Computed values

Calculations on hexagonal NaBeAs in P6_3/mmc, No. 194 with a fit to the RPA's screening (on r2SCAN's bands) yield an inverse screening length μ of 1.14 Å⁻¹. Calculations on orthorhombic Rb2SnSb2 in Ibam, No. 72 with a fit to the RPA's screening (on r2SCAN's bands) yield an inverse screening length μ of 1.04 Å⁻¹. With a fit to the RPA's screening (on r2SCAN's bands), we obtain for NaAg3S2 in Fd-3m an inverse screening length μ of 1.30 Å⁻¹. Calculations on hexagonal CsPbAs in P6_3mc, No. 186 with a fit to the RPA's screening (on r2SCAN's bands) yield an inverse screening length μ of 1.10 Å⁻¹. With a fit to the RPA's screening (on r2SCAN's bands), we obtain for orthorhombic BiSn2Se2I3 in Cmc2_1, No. 36 an inverse screening length μ of 1.16 Å⁻¹. Calculations on rhombohedral CsK2Au3Bi2 in R-3m, No. 166 with a fit to the RPA's screening (on r2SCAN's bands) yield an inverse screening length μ of 1.14 Å⁻¹. With a fit to the RPA's screening (on r2SCAN's bands), we obtain for orthorhombic Rb2Se3 in Cmc2_1, No. 36 an inverse screening length μ of 1.14 Å⁻¹. With a fit to the RPA's screening (on r2SCAN's bands), we obtain for monoclinic BiB2AsO6 in P2_1, No. 4 an inverse screening length μ of 1.11 Å⁻¹. With a fit to the RPA's screening (on r2SCAN's bands), we obtain for monoclinic ZnAl2S4 (zinc aluminum sulfide) in Pc, No. 7 an inverse screening length μ of 1.26 Å⁻¹. With a fit to the RPA's screening (on r2SCAN's bands), we obtain for tetragonal Sr2ZnO2Br2 in I4/mmm, No. 139 an inverse screening length μ of 1.34 Å⁻¹. With a fit to the RPA's screening (on r2SCAN's bands), we obtain for rhombohedral Cs2HBr in R-3m, No. 166 an inverse screening length μ of 1.14 Å⁻¹. Calculations on monoclinic Na2GeP2Se6 in C2/m, No. 12 with a fit to the RPA's screening (on r2SCAN's bands) yield an inverse screening length μ of 1.15 Å⁻¹. With a fit to the RPA's screening (on r2SCAN's bands), we obtain for cubic NaLi2Sb in Fm-3m, No. 225 an inverse screening length μ of 1.08 Å⁻¹. Calculations on tetragonal Li2BaAs2 in I4/mmm, No. 139 with a fit to the RPA's screening (on r2SCAN's bands) yield an inverse screening length μ of 1.18 Å⁻¹. With a fit to the RPA's screening (on r2SCAN's bands), we obtain for orthorhombic InAlCl4 in Pnma, No. 62 an inverse screening length μ of 1.20 Å⁻¹. Calculations on HfSiO4 in I41/amd with a fit to the RPA's screening (on r2SCAN's bands) yield an inverse screening length μ of 1.48 Å⁻¹. With a fit to the RPA's screening (on r2SCAN's bands), we obtain for orthorhombic Be5Se3S2 in Cmc2_1, No. 36 an inverse screening length μ of 1.29 Å⁻¹. Calculations on tetragonal AgAlTe2 (silver aluminum ditelluride) in I-42d, No. 122 with a fit to the RPA's screening (on r2SCAN's bands) yield an inverse screening length μ of 1.17 Å⁻¹. With a fit to the RPA's screening (on r2SCAN's bands), we obtain for cubic Tl3InCl6 in Fm-3m, No. 225 an inverse screening length μ of 1.16 Å⁻¹. With a fit to the RPA's screening (on r2SCAN's bands), we obtain for trigonal CaAlSiH in P3m1, No. 156 an inverse screening length μ of 1.20 Å⁻¹. With a fit to the RPA's screening (on r2SCAN's bands), we obtain for RbBePO4 in Pna21 an inverse screening length μ of 1.41 Å⁻¹. With a fit to the RPA's screening (on r2SCAN's bands), we obtain for Ag2SrSiS4 in I-42m an inverse screening length μ of 1.30 Å⁻¹. With a fit to the RPA's screening (on r2SCAN's bands), we obtain for tetragonal Mg2ZnBeS4 in I-4, No. 82 an inverse screening length μ of 1.25 Å⁻¹. Calculations on NaGeB3 in Cmcm with a fit to the RPA's screening (on r2SCAN's bands) yield an inverse screening length μ of 1.26 Å⁻¹.